At the LDA level, intermetallic Sr2Mg4CuAu in Amm2 (superlattice with a 1 + 1 repeat) shows a D(E) averaged from about 0.4 eV below to about 0.4 eV above EF of 0.547 states/eV per atom.
At the LDA level, intermetallic Ag5Pd5Sn2 in Pmmm (superlattice with a 1 + 1 repeat) shows a D(E) averaged from about 0.4 eV below to about 0.4 eV above EF of 0.315 states/eV per atom.
At the r²SCAN+D3(BJ) level, CuAuS2F2 in P2/c (superlattice with a 2 + 2 repeat) shows a D(E) averaged from about 0.4 eV below to about 0.4 eV above EF of 0.344 states/eV per atom.
At the r2SCAN level, intermetallic BaPd2Ga in R-3m shows a D(E) averaged from about 0.4 eV below to about 0.4 eV above EF of 0.446 states/eV per atom.
According to SCAN, LaPdGe2Si in I4mm has a D(E) averaged from about 0.4 eV below to about 0.4 eV above EF of 0.262 states/eV per atom.
At the r2SCAN level, intermetallic Mg2Pd3Au3 in P21/m (superlattice with a 2 + 2 repeat) shows a D(E) averaged from about 0.4 eV below to about 0.4 eV above EF of 0.349 states/eV per atom.
According to r2SCAN, cobalt disilicide in I4/mcm has a D(E) averaged from about 0.4 eV below to about 0.4 eV above EF of 0.337 states/eV per atom.
At the r2SCAN level, intermetallic Ti2Co3Ir3 in R-3m (superlattice with a 2 + 2 repeat) shows a D(E) averaged from about 0.4 eV below to about 0.4 eV above EF of 0.659 states/eV per atom, a spin polarization near the Fermi level of -43.69 % and a largest on-site spin moment of 1.751 μ_B.
At the r²SCAN+SOC level, Ti2Cr in I4/mmm shows a D(E) averaged from about 0.4 eV below to about 0.4 eV above EF of 1.522 states/eV per atom.
According to r²SCAN+SOC, intermetallic Ti2Al3Pt3 in R-3m (superlattice with a 2 + 2 repeat) (remark: doubtful: the average over energy may be far from the value at the Fermi level itself, and can even change the other way) has a D(E) averaged from about 0.4 eV below to about 0.4 eV above EF of 0.592 states/eV per atom.
According to AM05, intermetallic TaNbCr3Co in P2/m (superlattice with a 1 + 1 repeat) has a D(E) averaged from about 0.4 eV below to about 0.4 eV above EF of 1.331 states/eV per atom, a spin polarization near the Fermi level of -0.34 % and a largest on-site spin moment of 0.169 μ_B.
At the PBEsol level, BaSrFe2Co2P4 in C222 (superlattice with a 2 + 2 repeat) shows a D(E) averaged from about 0.4 eV below to about 0.4 eV above EF of 0.524 states/eV per atom.
At the HSEsol level, intermetallic Ag2Zn2InGa in Pm shows a D(E) averaged from about 0.4 eV below to about 0.4 eV above EF of 0.234 states/eV per atom.
At the HSE06 level, La2Y2GePTe2 in Cmmm (superlattice with a 1 + 1 repeat) shows a D(E) averaged from about 0.4 eV below to about 0.4 eV above EF of 0.226 states/eV per atom.
At the r2SCAN level, TaNbRu2Co2Al2 in P-4m2 (1 + 1 superlattice) shows a D(E) averaged from about 0.4 eV below to about 0.4 eV above EF of 0.363 states/eV per atom, a spin polarization near the Fermi level of 94.88 % and a largest on-site spin moment of 1.196 μ_B.
According to r2SCAN, PtRhIn4 in P4/mmm (1 + 1 superlattice) has a D(E) averaged from about 0.4 eV below to about 0.4 eV above EF of 0.432 states/eV per atom.
At the PBEsol+SOC level, intermetallic FeCo2Pt2Pd3 in P4/nmm (superlattice with a 2 + 2 repeat) shows a D(E) averaged from about 0.4 eV below to about 0.4 eV above EF of 1.064 states/eV per atom, a largest on-site spin moment of 2.923 μ_B and a maximum on-site orbital magnetic moment (absolute value) of 0.093 μ_B.
At the r2SCAN level, B11 TiAu shows a D(E) averaged from about 0.4 eV below to about 0.4 eV above EF of 0.530 states/eV per atom.
According to PBEsol, paramontroseite vanadium dioxide in Pnma has a D(E) averaged from about 0.4 eV below to about 0.4 eV above EF of 0.512 states/eV per atom, a spin polarization near the Fermi level of 85.94 % and a largest on-site spin moment of 0.840 μ_B.
According to HSE06, intermetallic Cu6TiIn in P21/m (superlattice with a 2 + 2 repeat) has a D(E) averaged from about 0.4 eV below to about 0.4 eV above EF of 0.317 states/eV per atom.
At the LDA level, intermetallic Ba2Au2GaSn in Pmc21 (superlattice with a 1 + 1 repeat) shows a D(E) averaged from about 0.4 eV below to about 0.4 eV above EF of 0.614 states/eV per atom.
According to PBEsol, chromium boride (Cr2B3) in Cmcm has a D(E) averaged from about 0.4 eV below to about 0.4 eV above EF of 0.659 states/eV per atom.
At the PBEsol level, intermetallic LaTaFeSn2 in Cmmm (superlattice with a 2 + 2 repeat) shows a D(E) averaged from about 0.4 eV below to about 0.4 eV above EF of 0.783 states/eV per atom, a spin polarization near the Fermi level of -15.75 % and a largest on-site spin moment of 2.238 μ_B.
At the r2SCAN level, intermetallic Hf2CuPd in P4mm (superlattice with a 1 + 1 repeat) shows a D(E) averaged from about 0.4 eV below to about 0.4 eV above EF of 0.500 states/eV per atom.
At the HSE06 level, intermetallic IrAl5 in P4/mmm shows a D(E) averaged from about 0.4 eV below to about 0.4 eV above EF of 0.264 states/eV per atom.
At the r2SCAN level, AgRhCo in Pmm2 shows a D(E) averaged from about 0.4 eV below to about 0.4 eV above EF of 0.781 states/eV per atom, a spin polarization near the Fermi level of -53.21 % and a largest on-site spin moment of 2.168 μ_B.
According to LDA, Ni2B in I4/mcm has a D(E) averaged from about 0.4 eV below to about 0.4 eV above EF of 0.639 states/eV per atom.
According to HSE06, distrontium cuprate in Immm has a D(E) averaged from about 0.4 eV below to about 0.4 eV above EF of 0.089 states/eV per atom.
At the HSE06 level, molybdenum ruthenium silicide (MoRuSi) in P-6m2 shows a D(E) averaged from about 0.4 eV below to about 0.4 eV above EF of 0.316 states/eV per atom.
According to r2SCAN, TaMnO2F4 in P4/mmm (superlattice with a 1 + 1 repeat) has a D(E) averaged from about 0.4 eV below to about 0.4 eV above EF of 0.116 states/eV per atom, a spin polarization near the Fermi level of 52.63 % and a largest on-site spin moment of 3.658 μ_B.
According to r2SCAN, B2 PdAl has a D(E) averaged from about 0.4 eV below to about 0.4 eV above EF of 0.302 states/eV per atom.
At the LDA level, intermetallic CoCu2Al2 in Imm2 shows a D(E) averaged from about 0.4 eV below to about 0.4 eV above EF of 0.488 states/eV per atom.